monoclinic hafnium dioxide, nitrogen–hydrogen defect pair (N_i–H_i), net spin 1 μB at charge +1 and 0 μB at charge 0, in a metastable form at charge +1 | HSE06 hybrid DFT (remark: one charge is never the lowest (negative U); such energies were too low in their lab check) | vertical emission energy if radiative (electron capture at charge +1) 2.53 eV | vertical photoionization energy (electron release from charge 0) 5.70 eV